First-principles data

caesium tetrachloropalladate(II) (P4/mmm) by r2SCAN meta-GGA -> minimum optical phonon frequency ω_min at the Γ point (imaginary modes negative) 55.01 cm^-1
PtCuAl4 (P4/mmm) by PET-MAD-S 1.6 (machine-learned potential) -> minimum optical phonon frequency ω_min at the Γ point (imaginary modes negative) 80.91 cm^-1
ideal β-cristobalite germanium(IV) oxide by DFT (PBEsol) (remark: doubtful) -> minimum optical phonon frequency ω_min at the Γ point (imaginary modes negative) -151.5 cm^-1
zinc-blende indium monoarsenide (F-43m), -4.5% equibiaxial strain in (001) by PBEsol+D3 -> minimum optical phonon frequency ω_min at the Γ point (imaginary modes negative) 226.7 cm^-1
SrSnTi2O6 (I-42m) by DFT (PBE) -> minimum optical phonon frequency ω_min at the Γ point (imaginary modes negative) -178.0 cm^-1
HfZrTiO6 (P3m1) by SevenNet-0 (machine-learned potential) -> minimum optical phonon frequency ω_min at the Γ point (imaginary modes negative) -67.21 cm^-1
WC-type molybdenum mononitride, +1% uniaxial strain parallel to [1-100] by PET-MAD-S 1.6 (machine-learned potential) -> minimum optical phonon frequency ω_min at the Γ point (imaginary modes negative) 299.3 cm^-1
LiGaMo2O8 (P-1), -1.2% equibiaxial strain in (010) by DFT (PBEsol) -> minimum optical phonon frequency ω_min at the Γ point (imaginary modes negative) 78.09 cm^-1, average ε∞ 3.900, direction-averaged n(0) 1.975
MoSiC2 (P3m1), +2% equibiaxial strain in (10-10) by r2SCAN meta-GGA -> minimum optical phonon frequency ω_min at the Γ point (imaginary modes negative) 166.5 cm^-1
CdCl2-type nickelous chloride (R-3m), -2% equibiaxial strain in (0001) by DFT-LDA -> minimum optical phonon frequency ω_min at the Γ point (imaginary modes negative) 186.9 cm^-1
FeB-type titanium monosilicide, +1% uniaxial strain parallel to [001] by PET-OMat-S (machine-learned potential) -> minimum optical phonon frequency ω_min at the Γ point (imaginary modes negative) 162.0 cm^-1
wurtzite aluminium arsenide, -3% equibiaxial strain in (10-10) by MS2 -> minimum optical phonon frequency ω_min at the Γ point (imaginary modes negative) 62.27 cm^-1
BaSrZrSnO6 (Pmmm) by MACE-MPA-0 (machine-learned potential) -> minimum optical phonon frequency ω_min at the Γ point (imaginary modes negative) -80.06 cm^-1
CuAlTi2O6 (R3), biaxially strained by -2.25% in the (0001) plane, cell otherwise fixed by r2SCAN meta-GGA -> minimum optical phonon frequency ω_min at the Γ point (imaginary modes negative) 108.7 cm^-1
epsilon-titanium(II) hydride, -1% equibiaxial strain in (110) by revPBE -> minimum optical phonon frequency ω_min at the Γ point (imaginary modes negative) 1067 cm^-1
tungsten(IV) selenide, 2D sheet by DFT (PBEsol) -> minimum optical phonon frequency ω_min at the Γ point (imaginary modes negative) 174.6 cm^-1
Ba2TiSnO6 (Fm-3m) by DFT (PBEsol) (remark: doubtful) -> minimum optical phonon frequency ω_min at the Γ point (imaginary modes negative) 122.5 cm^-1
Hf2ZrS6 (R-3), +2% biaxial strain in the (0001) plane, other dimensions held by SevenNet-0+D3(BJ) (machine-learned potential) -> minimum optical phonon frequency ω_min at the Γ point (imaginary modes negative) 61.96 cm^-1
YGaN2 (I4_1/amd) by r2SCAN meta-GGA -> minimum optical phonon frequency ω_min at the Γ point (imaginary modes negative) -255.8 cm^-1
delafossite copper indium oxide, biaxially strained by +2.25% in the (11-20) plane, cell otherwise fixed by PET-OMAD-S (machine-learned potential) -> minimum optical phonon frequency ω_min at the Γ point (imaginary modes negative) 117.9 cm^-1
CoAl3 (P4/mmm), -1.2% uniaxial strain parallel to [100] by EAM (force field) -> minimum optical phonon frequency ω_min at the Γ point (imaginary modes negative) 133.1 cm^-1
ordered In0.5Al1.5O3 (R3) by DFT (PBE) -> minimum optical phonon frequency ω_min at the Γ point (imaginary modes negative) 169.2 cm^-1
ordered InP0.5As0.5 (R-3m) by MACE-MPA-0 (machine-learned potential) -> minimum optical phonon frequency ω_min at the Γ point (imaginary modes negative) 61.62 cm^-1
omega-phase titanium by DFT (PBE) -> minimum optical phonon frequency ω_min at the Γ point (imaginary modes negative) 136.0 cm^-1